We ran HSE06 hybrid DFT on LaGaO$_{3}$ (P6$_{3}$/mmc, No. 194) and found that its formation energy per atom is -2.68 eV atom⁻¹.